Computed values

amorphous indium-gallium oxide (1:5 In:Ga), Ga atom (bonded to 4 O; to 5 O without the defect; 2.28 Å from the defect) at interstitial H (charge +1; as a hydroxyl; nearest metals Ga at 2.3 Å, Ga at 2.6 Å, Ga at 2.8 Å, Ga at 2.8 Å and Ga at 2.8 Å) | HSE06 on r²SCAN geometries (remark: such values missed their lab check; a learned potential made the glass) | ⁷¹Ga NMR quadrupolar coupling parameter C_Q: 18.6 MHz
amorphous Ga2O3, Ga atom (bonded to 4 O; 3.41 Å from the defect) at an O vacancy holding two H (charge 0; as two H on metals; the missing O was bonded to 3 Ga; nearest metals Ga at 1.9 Å, Ga at 2.2 Å, Ga at 2.6 Å, Ga at 2.7 Å and Ga at 2.9 Å) | HSE06 on r²SCAN geometries (remark: such values missed their lab check; a learned potential made the glass) | ⁷¹Ga NMR quadrupolar coupling parameter C_Q: 21.7 MHz
a-InGaZnO (In:Ga:Zn = 1:4:1), Ga atom (bonded to 5 O; 3.37 Å from the defect) at an O vacancy holding one H (charge -1; as H on metal; the missing O was bonded to 1 In and 2 Ga; nearest metals In at 1.8 Å, Ga at 1.8 Å, Ga at 2.4 Å, Ga at 3.2 Å and Ga at 3.3 Å) | HSE06 on r²SCAN geometries (remark: such values missed their lab check; a learned potential made the glass; metals trap two of the electrons, and in HSE06 such forms are almost never as stable as charge +1; the sign means little, as η is near 1) | ⁷¹Ga NMR quadrupolar coupling parameter C_Q: 19.0 MHz
a-InGaZnO (In:Ga:Zn = 3:2:1), Ga atom (bonded to 4 O; to 5 O without the defect; 3.34 Å from the defect) at an O vacancy (charge 0; the missing O was bonded to 1 In, 1 Ga and 1 Zn; nearest metals Zn at 2.1 Å, In at 2.3 Å, Ga at 2.5 Å, Ga at 2.6 Å and Zn at 3.2 Å) | HSE06 on r²SCAN geometries (remark: such values missed their lab check; a learned potential made the glass) | ⁷¹Ga NMR quadrupolar coupling parameter C_Q: -32.1 MHz
amorphous gallium-zinc oxide (2:1 Ga:Zn), Ga atom (bonded to 4 O; 3.40 Å from the defect) at interstitial H (charge -1; as H on metal; nearest metals Ga at 1.6 Å, Zn at 1.8 Å, Zn at 3.0 Å, Ga at 3.4 Å and Ga at 3.4 Å) | r²SCAN (remark: such values missed their lab check; a learned potential made the glass; usually not the lowest form at this charge; the sign means little, as η is near 1) | ⁷¹Ga NMR quadrupolar coupling parameter C_Q: 19.4 MHz | EFG asymmetry parameter η: 0.90
a-InGaZnO (In:Ga:Zn = 1:3:6), Ga atom (bonded to 5 O at 1.87 to 2.01 Å), quenched structure 7, no defects | LAK on r²SCAN geometries (remark: such values missed their lab check; a learned potential made the glass) | ⁷¹Ga NMR quadrupolar coupling parameter C_Q: -7.9 MHz
amorphous Ga-Zn oxide (Ga:Zn = 1:1), Ga atom (bonded to 4 O; 3.80 Å from the defect) at interstitial H (charge -1; as a hydroxyl; nearest metals Zn at 2.3 Å, Zn at 2.4 Å, Ga at 2.6 Å, Zn at 2.9 Å and Ga at 2.9 Å) | LAK on r²SCAN geometries (remark: such values missed their lab check; a learned potential made the glass; metals trap two of the electrons; includes a lasting rearrangement of the glass) | ⁷¹Ga NMR quadrupolar coupling parameter C_Q: 16.2 MHz
amorphous gallium-zinc oxide (5:1 Ga:Zn), Ga atom (neighbours O at 1.81, 1.85 and 1.85 Å; H at 1.62 Å; nearest metal Ga at 3.09 Å; 1.62 Å from the defect) at an O vacancy holding two H (charge 0; as two H on metals; the missing O was bonded to 3 Ga; nearest metals Ga at 1.8 Å, Ga at 2.1 Å, Ga at 2.2 Å, Ga at 3.1 Å and Zn at 3.4 Å) | LAK on r²SCAN geometries (remark: such values missed their lab check; a learned potential made the glass) | ⁷¹Ga NMR quadrupolar coupling parameter C_Q: -9.9 MHz | EFG asymmetry parameter η: 0.73
amorphous In-Ga-Zn oxide (In:Ga:Zn = 2:3:1), Ga atom (bonded to 4 O at 1.83 to 1.93 Å), defect-free, quenched sample 3 | r²SCAN with semicore states (remark: such values missed their lab check; a learned potential made the glass; the sign means little, as η is near 1) | ⁷¹Ga NMR quadrupolar coupling parameter C_Q: -18.8 MHz
amorphous In-Ga oxide (In:Ga = 1:2), Ga atom (bonded to 5 O; 3.46 Å from the defect) at an O vacancy holding two H (charge +2; as one H on metal and a hydroxyl; the missing O was bonded to 2 In and 1 Ga; nearest metals Ga at 1.9 Å, In at 2.3 Å, In at 2.4 Å, In at 3.4 Å and Ga at 3.5 Å) | HSE06 on r²SCAN geometries (remark: such values missed their lab check; a learned potential made the glass; includes a lasting rearrangement of the glass) | ⁷¹Ga NMR quadrupolar coupling parameter C_Q: 15.1 MHz
a-InGaZnO (In:Ga:Zn = 1:1:2), Ga atom (bonded to 4 O at 1.82 to 1.90 Å), quenched structure 7, no defects | LAK on r²SCAN geometries (remark: such values missed their lab check; a learned potential made the glass; the sign means little, as η is near 1) | ⁷¹Ga NMR quadrupolar coupling parameter C_Q: 10.6 MHz
amorphous gallium-zinc oxide (1:2 Ga:Zn), Ga atom (bonded to 4 O at 1.82 to 1.86 Å) (the lower in coupling of 2 such), quenched structure 7, no defects | r²SCAN with semicore states (remark: such values missed their lab check; a learned potential made the glass) | ⁷¹Ga NMR quadrupolar coupling parameter C_Q: 10.0 MHz
amorphous In-Ga oxide (In:Ga = 1:1), Ga atom (bonded to 5 O; 2.65 Å from the defect) at interstitial H (charge -1; as a hydroxyl; nearest metals Ga at 2.3 Å, Ga at 2.6 Å, In at 2.6 Å, Ga at 2.6 Å and In at 2.7 Å) | LAK on r²SCAN geometries (remark: such values missed their lab check; a learned potential made the glass; metals trap two of the electrons, and in HSE06 such forms are almost never as stable as charge +1; includes a lasting rearrangement of the glass) | ⁷¹Ga NMR quadrupolar coupling parameter C_Q: 12.5 MHz
a-InGaZnO (In:Ga:Zn = 2:1:3), Ga atom (bonded to 5 O; 2.65 Å from the defect) at an O vacancy holding one H (charge -1; as H on metal; the missing O was bonded to 3 In; nearest metals In at 2.1 Å, In at 2.6 Å, In at 2.6 Å, Ga at 2.6 Å and Ga at 3.1 Å) | r²SCAN (remark: such values missed their lab check; a learned potential made the glass; the structure isn't a minimum in HSE06; it may ionize in a larger cell; metals trap two of the electrons, and in HSE06 such forms are almost never as stable as charge +1) | ⁷¹Ga NMR quadrupolar coupling parameter C_Q: 18.4 MHz | EFG asymmetry parameter η: 0.37
amorphous Ga-Zn oxide (Ga:Zn = 1:5), Ga atom (bonded to 4 O; 2.95 Å from the defect) at interstitial H (charge -1; as H on metal; nearest metals Zn at 1.6 Å, Zn at 1.7 Å, Zn at 2.5 Å, Zn at 3.0 Å and Ga at 3.0 Å) | r²SCAN (remark: such values missed their lab check; a learned potential made the glass; usually not the lowest form at this charge; includes a lasting rearrangement of the glass) | ⁷¹Ga NMR quadrupolar coupling parameter C_Q: 10.0 MHz | EFG asymmetry parameter η: 0.66
amorphous indium-gallium oxide (3:1 In:Ga), Ga atom (bonded to 4 O; 3.87 Å from the defect) at interstitial H (charge -1; as H on metal; nearest metals Ga at 1.7 Å, In at 2.0 Å, Ga at 2.6 Å, In at 3.6 Å and Ga at 3.7 Å) | r²SCAN (remark: such values missed their lab check; a learned potential made the glass; usually not the lowest form at this charge) | ⁷¹Ga NMR quadrupolar coupling parameter C_Q: 10.0 MHz | EFG asymmetry parameter η: 0.62